{"compound": "Co3Si", "space_group": "P63/mmc", "system": "As substituting for Si, 1 in 6", "method": "PBEsol+SOC", "DOS near E_F (about ±0.4 eV) [states/eV per atom]": 1.361}
{"compound": "Sb4Te3", "space_group": "#166", "system": "Nb substitutional on Sb (6-fold site), on 1 of 28 sublattice sites", "method": "TM", "remark": "doubtful: it includes the strain energy of another functional's geometry", "substitution energy [eV]": 0.07}
{"compound": "Rh4CoGa5", "space_group": "#123", "method": "DFT-PBEsol", "polycrystalline shear wave velocity [km s⁻¹]": 2.784, "θ_D^el [K]": 394.8}
{"compound": "SnGeTeS3", "space_group": "#1", "method": "DFT-PBEsol", "formation enthalpy [eV per atom]": -0.25}
{"compound": "BaRh2F12", "space_group": "P-1", "system": "sheet, 2 layers", "method": "HSE06+D3(BJ)", "E_vac − E_VBM [eV]": 10.36}
{"compound": "GaB3N3P", "space_group": "#156", "system": "S substitutional on N (next to 1 B), 8.33% S doping", "method": "DFT-r2SCAN", "unit cell dimension a [Å]": 2.923, "cell length c [Å]": 9.853, "average distance from the impurity site to its closest neighbour [Å]": 1.873, "change in cell volume per atom [%]": 4.488}
{"compound": "Ca3Pd4Bi2", "space_group": "C2/m", "system": "(110) surface, 8.4 Å film", "method": "DFT-HSE06", "work function [eV]": 3.61}
{"compound": "Ta3V3SiGe2", "space_group": "#189", "method": "DFT-HSE06", "mean atomic volume [Å3/atom]": 15.1}
{"compound": "CaHOF", "space_group": "Pmn21", "system": "(100) surface, 8.8 Å film", "method": "HLE16", "E_vac − E_VBM [eV]": 6.80}
{"compound": "BaAgCrTe3", "space_group": "P21/m", "method": "vdW-DF2", "max. atomic spin moment m_s [Bohr magnetons]": 2.938}
{"compound": "Ti2MoSb", "space_group": "#123", "method": "DFT-PBEsol", "DOS near E_F (about ±0.2 eV) [states/eV per atom]": 0.817, "Fermi-surface average of v_F [10⁵ m/s]": 3.055, "VRH shear modulus G [GPa]": 68.28, "Young's modulus (Voigt–Reuss–Hill average) [GPa]": 179.0, "C11 [GPa]": 227.9, "C12 [GPa]": 132.4}
{"compound": "Cs2CaMnF6", "space_group": "#225", "method": "PBEsol+DMFT", "largest screened d-shell local moment in the paramagnetic phase [Bohr magnetons]": 4.924, "largest instantaneous d-shell magnetic moment [Bohr magnetons]": 4.932}
{"compound": "NaLiTe (100) surface", "space_group": "#129", "system": "6.7 Å thick layer", "method": "sX-LDA", "calculated E_g [eV]": 1.90}
{"compound": "CaCuBi", "space_group": "P4/nmm", "method": "DFT-PBEsol", "unit cell dimension a [Å]": 4.526, "cell length c [Å]": 6.917, "ρ_calc [g/cm3]": 7.326, "mean nearest-neighbour distance [Å]": 2.866, "shortest nearest-neighbor distance [Å]": 2.781}
{"compound": "ZrPtGe (001) surface", "space_group": "#62", "system": "11.5 Å thick layer", "method": "DFT-r2SCAN", "mean nearest-neighbour distance [Å]": 2.620, "slab thickness between the outermost nuclei [Å]": 10.13, "shortest nearest-neighbor distance [Å]": 2.521}
{"compound": "HfTiSnSe6", "space_group": "#8", "method": "rev-vdW-DF2", "formation enthalpy [eV per atom]": -0.90}
{"compound": "ScAgAs2", "space_group": "P4/nmm", "system": "(100) surface, 9.6 Å film", "method": "DFT (LDA)", "work function [eV]": 4.79}
{"compound": "CaHgI2", "space_group": "R-3m", "system": "(11-20) surface, 6.6 Å film", "method": "r2SCAN+SOC", "remark": "doubtful: it includes the strain energy of another functional's geometry", "surface energy γ [J/m2]": 0.20}
{"compound": "Y2Ni2Se", "space_group": "R-3m", "method": "DFT-r2SCAN", "DOS near E_F (about ±0.2 eV) [states/eV per atom]": 0.640, "spin polarization around the Fermi energy [%]": -32.80, "max. atomic spin moment m_s [Bohr magnetons]": 0.363}
{"compound": "La2PdIn2 (010) surface", "space_group": "#12", "system": "6.0 Å thick layer", "method": "r2SCAN+SOC", "DOS near E_F (about ±0.2 eV) [states/eV per atom]": 0.733}
{"compound": "FeAl6Ge2", "space_group": "P-62m", "method": "DFT-HSE06", "DOS near E_F (about ±0.2 eV) [states/eV per atom]": 0.230}
{"compound": "HfRh2Ga", "space_group": "P4/mmm", "system": "neutral Hf-on-Rh antisite, 32-atom cell, from the pure elements", "method": "DFT-r2SCAN", "formation enthalpy [eV]": 2.20}
{"compound": "RuPdAs (110) surface", "space_group": "#216", "system": "10.1 Å thick layer", "method": "DFT (LDA)", "work function [eV]": 5.00}
{"compound": "IrRh2Pt", "space_group": "R-3m", "system": "(11-20) surface, 12.2 Å film", "method": "DFT-PBEsol", "calculated E_g [eV]": 0.00}
{"compound": "MnFe3Au8Zn4", "space_group": "Pm-3m", "method": "MS2", "remark": "doubtful: it includes the strain energy of another functional's geometry", "mixing energy relative to MnAu2Zn and FeAu2Zn in the Fm-3m structure [meV per atom]": -3.674}
{"compound": "UBiTe", "space_group": "P4/nmm", "system": "(100) surface, 6.5 Å film", "method": "DFT-r2SCAN", "total magnetic moment per atom [μB/atom]": 0.81}
{"compound": "BaAu3Ge (100) surface", "space_group": "#107", "system": "7.1 Å thick layer", "method": "AM05", "work function [eV]": 3.21}
{"compound": "RhNbO4", "space_group": "#13", "method": "DFT-HSE06", "unit cell dimension a [Å]": 4.550, "unit-cell parameter b [Å]": 5.654, "cell length c [Å]": 5.076, "ρ_calc [g/cm3]": 6.609, "mean nearest-neighbour distance [Å]": 1.945, "β (conventional cell) [degrees]": 90.84}
{"compound": "ScHfCu", "space_group": "I4mm", "system": "(110) surface, 4.4 Å film", "method": "PET-MAD-S 1.6 (machine-learned potential)", "surface energy γ [J/m2]": 1.52}
{"compound": "SrBeAsH", "space_group": "P4/nmm", "system": "neutral H vacancy, 32-atom cell", "method": "MVS", "calculated largest energy gap near the Fermi level [eV]": 1.690, "calculated ε(lowest unoccupied) − ε(highest occupied) [eV]": 0.000}
{"compound": "strontium orthostannate (Sr2SnO4)", "space_group": "#138", "system": "Pb substitutional on Sr, on 1 of 8 sublattice sites", "method": "N12", "substitution energy [eV]": 3.66}
{"compound": "Fr2HCl", "space_group": "#166", "system": "neutral vacant Fr site, 28-atom simulation cell, with respect to the elemental phases", "method": "r2SCAN+D3(BJ)-ATM", "remark": "doubtful: it includes the strain energy of another functional's geometry", "formation enthalpy [eV]": 3.38}